DFT results

We ran harmonic transition-state theory on rev-vdW-DF2 on the reaction Mo(C6H6)2* → Mo(cyclo[CCHCHCHCHCH])(C6H6)* + H* on the (321) surface of Mo precovered with 1.2 C6H6 per square nanometre (periodic surface cell of 1.67 square nanometres) (remark: this method missed its lab check on clean surfaces' barriers; an adsorbate's ring lies on the surface, and has nearly left its metal; DFT didn't follow the whole path; may be too fast, as any rise to the separated fragments isn't counted) and found that its log10 of the rate constant of the forward reaction in s⁻¹ at 200 °C is 10.3, its log10 of the rate constant of the forward reaction in s⁻¹ at 300 °C is 10.7 and its log10 of the rate constant of the forward reaction in s⁻¹ at 400 °C is 11.0.
We ran harmonic transition-state theory on rev-vdW-DF2 on the reaction Ir(EtCp)(cod)* → Ir(cyclo[CCH2CH2CHCHCH2CH2CH])(EtCp)* + H* on Ir(211) precovered with 7.7 NH per nm² (1.82 nm² cell, cod: 1,5-cyclooctadiene) (remark: this method missed its lab check on clean surfaces' barriers; an adsorbed state may be short-lived; may be too fast, as any rise to the separated fragments isn't counted) and found that its log10 of the rate constant of the forward reaction in s⁻¹ at 200 °C is 3.9, its log10 of the rate constant of the forward reaction in s⁻¹ at 300 °C is 5.5 and its log10 of the rate constant of the forward reaction in s⁻¹ at 400 °C is 6.6.
When the reaction Ni(tmeda)Cl2* → Ni(tmeda)Cl* + Cl* on Al/Ni-terminated NiAl(110) precovered with 5.5 C2H5 per nm² (1.64 nm² cell, tmeda: tetramethylethylenediamine) is calculated with harmonic transition-state theory on RPBE//rev-vdW-DF2 (remark: the layer has a lower arrangement that the search missed; the saddle has no imaginary mode on a rigid slab; the layer rearranges into a higher form than its reference, and a lower one may exist; the search may have missed a lower arrangement of the layer; may be too fast, as any rise to the separated fragments isn't counted; may be bound too weakly, as this method favours another spin; the reactant is unbound in this method, so this means little), the log10 of the rate constant of the forward reaction in s⁻¹ at 200 °C is 11.2, the log10 of the rate constant of the forward reaction in s⁻¹ at 300 °C is 11.5 and the log10 of the rate constant of the forward reaction in s⁻¹ at 400 °C is 11.7.
When Al(CH3CH(CH2)CH3)3* + RuCl4* → Al(CH3CH(CH2)CH3)3Cl* + RuCl3* on the Al-terminated RuAl(100) surface is calculated with harmonic transition-state theory on RPBE//rev-vdW-DF2 (remark: a lower minimum lies just before the saddle; further bonds break past the saddle), the lg(k_f/s⁻¹) at 200 °C, site-normalised, unit coverages is 5.3, the lg(k_f/s⁻¹) at 300 °C, site-normalised, unit coverages is 6.5 and the lg(k_f/s⁻¹) at 400 °C, site-normalised, unit coverages is 7.4.
We ran harmonic transition-state theory on rev-vdW-DF2 on the reaction Rh(EtCp)(cod)* → Rh(EtCp)* + cod* on Rh(211) precovered with 1.1 (EtCp) per nm² (1.78 nm² cell, cod: 1,5-cyclooctadiene) (remark: this method missed its lab check on clean surfaces' barriers; an adsorbate's ring lies on the surface, and has nearly left its metal; DFT didn't follow the whole path; may be too fast, as any rise to the separated fragments isn't counted) and found that its log10 of the rate constant of the forward reaction in s⁻¹ at 200 °C is 11.1, its log10 of the rate constant of the forward reaction in s⁻¹ at 300 °C is 11.2 and its log10 of the rate constant of the forward reaction in s⁻¹ at 400 °C is 11.3.
When the reaction Hf(cyclo[CCHCHCHCH])(NH)Cl* → Hf(cyclo[CCHCHCHCH])(NH)* + Cl* on Hf/N-terminated HfN(100) is calculated with harmonic transition-state theory on r²SCAN+rVV10//rev-vdW-DF2 (remark: the same calculation in rev-vdW-DF2 missed its lab check on barriers), the log10 of the rate constant of the forward reaction in s⁻¹ at 200 °C is 3.8, the log10 of the rate constant of the forward reaction in s⁻¹ at 300 °C is 5.4, the log10 of the rate constant of the forward reaction in s⁻¹ at 400 °C is 6.5 and the log10 of the reverse rate constant in s⁻¹ at 300 °C, per site at unit coverages is 8.7.
When SiH3I* → SiH3* + I* on the Ni/Si-terminated NiSi(010) surface (lattice parameters b < a < c) is calculated with harmonic transition-state theory on rev-vdW-DF2 (remark: this method missed its lab check on barriers; it probably has a faster way to split), the log10 of the rate constant of the forward reaction in s⁻¹ at 200 °C is 12.4, the log10 of the rate constant of the forward reaction in s⁻¹ at 300 °C is 12.5, the log10 of the rate constant of the forward reaction in s⁻¹ at 400 °C is 12.5 and the log10 of the reactive sticking coefficient at 300 °C is 0.0.
When the reaction Ru(chd)(CO)3* + O* → Ru(chd)(CO)2* + CO2* on Ru(10-15) (chd: 1,3-cyclohexadiene) is calculated with harmonic transition-state theory on rev-vdW-DF2 (remark: this method missed its lab check on barriers; the barrier may be far too high, as the path may not begin at the reactant's lowest pose; only an estimate, as no saddle converged), the lg(k_f/s⁻¹) at 200 °C, site-normalised, unit coverages is -3.9, the lg(k_f/s⁻¹) at 300 °C, site-normalised, unit coverages is -1.3, the lg(k_f/s⁻¹) at 400 °C, site-normalised, unit coverages is 0.6 and the log10 of the reverse rate constant in s⁻¹ at 300 °C, per site at unit coverages is -4.7.
We ran harmonic transition-state theory on optB88-vdW//rev-vdW-DF2 on the reaction Al(N(CH3)3)* → Al* + N(CH3)3* on Al-terminated D023-ZrAl3(110) (remark: the same calculation in rev-vdW-DF2 missed its lab check on barriers) and found that its log10 of the rate constant of the forward reaction in s⁻¹ at 200 °C is 9.8, its log10 of the rate constant of the forward reaction in s⁻¹ at 300 °C is 10.4, its log10 of the rate constant of the forward reaction in s⁻¹ at 400 °C is 10.9 and its log10 of the reverse rate constant in s⁻¹ at 300 °C, per site at unit coverages is 7.4.
We ran harmonic transition-state theory on r²SCAN+rVV10//rev-vdW-DF2 on the reaction Cu(hfac)2* → Cu(CF3C(O)CC(CF3)O)(hfac)* + H* on Al-terminated θ-CuAl2(001) precovered with 2.7 C2H5 per nm² (1.83 nm² cell, hfac: hexafluoroacetylacetonate) (remark: the same calculation in rev-vdW-DF2 missed its lab check on clean surfaces' barriers; the surface itself rearranges; it may split as it lands; a lower path, on which other bonds change too, may exist; may be too fast, as any rise to the separated fragments isn't counted; further bonds break past the saddle) and found that its log10 of the rate constant of the forward reaction in s⁻¹ at 200 °C is -16.5, its log10 of the rate constant of the forward reaction in s⁻¹ at 300 °C is -11.3 and its log10 of the rate constant of the forward reaction in s⁻¹ at 400 °C is -7.6.
We ran harmonic transition-state theory on RPBE//rev-vdW-DF2 on the surface reaction Ni(CH3N(CH2)CH2CH2N(CH3)CH3)Cl2(ads) → NiCl2(ads) + CH3N(CH2)CH2CH2N(CH3)CH3(ads) on Al-terminated Ni2Al3(10-11) and found that its log10 of the rate constant of the forward reaction in s⁻¹ at 200 °C is 9.0, its log10 of the rate constant of the forward reaction in s⁻¹ at 300 °C is 9.7, its log10 of the rate constant of the forward reaction in s⁻¹ at 400 °C is 10.2 and its log10 of the reverse rate constant in s⁻¹ at 300 °C, per site at unit coverages is 3.7.
We ran harmonic transition-state theory on r²SCAN+rVV10//rev-vdW-DF2 on the splitting of surface-bound SiH3N(CH3)2 into adsorbed SiH2N(CH3)2 and one hydrogen adatom on the silicon-terminated (111) face of CoSi2 precovered with 5.4 cobalt atoms per square nanometer (periodic surface cell of 1.12 square nanometres) (remark: the same calculation in rev-vdW-DF2 missed its lab check on clean surfaces' barriers; may include the slab's own magnetism; an adsorbed state may be short-lived; it may split as it lands; no saddle was found on the path; may be too fast, as any rise to the separated fragments isn't counted) and found that its log10 of the rate constant of the forward reaction in s⁻¹ at 200 °C is 13.0, its log10 of the rate constant of the forward reaction in s⁻¹ at 300 °C is 13.1 and its log10 of the rate constant of the forward reaction in s⁻¹ at 400 °C is 13.1.
When the reaction Ti(CH3CH(CH3)O)4* + H* → Ti(CH3CH(CH3)O)3* + CH3CH(CH3)OH* on Si/Ti-terminated C54-TiSi2(131) (axes a < b < c) is calculated with harmonic transition-state theory on rev-vdW-DF2 (remark: this method missed its lab check on barriers; the saddle is only one stage's, and another may be higher; DFT didn't follow the whole path), the lg(k_f/s⁻¹) at 200 °C, site-normalised, unit coverages is -2.0, the lg(k_f/s⁻¹) at 300 °C, site-normalised, unit coverages is 0.6, the lg(k_f/s⁻¹) at 400 °C, site-normalised, unit coverages is 2.5 and the log10 of the reverse rate constant in s⁻¹ at 300 °C, per site at unit coverages is -5.9.